Simulation summary

When monoclinic ReNa2Rb3O6 (space group No. 12) is calculated with HSE06 hybrid DFT, the calculated least direct gap is 3.77 eV, the calculated band gap with spin-orbit coupling is 3.56 eV and the calculated least direct gap with spin-orbit coupling is 3.70 eV. When tetragonal CsGe (space group No. 142) is calculated with HSE06 hybrid DFT, the calculated least direct gap is 1.51 eV and the calculated band gap with spin-orbit coupling is 1.51 eV.